First-principles data

[r²SCAN+rVV10] CoAlCrS4 (cobalt aluminum chromium sulfide) (space group P3m1, no. 156): largest local moment = 2.75 μ_B, μ_0M_s = 0.00 T, abs((N_↑ − N_↓)/(N_↑ + N_↓)) at E_F = 0.0 %, energetic preference for ferromagnetism over the lowest-lying alternative ordering = -88.4 meV per magnetic atom
[phonons alone in PBEsol, at 300 K] rock-salt PaP: electron λ_mfp(300 K) = 20.6 nm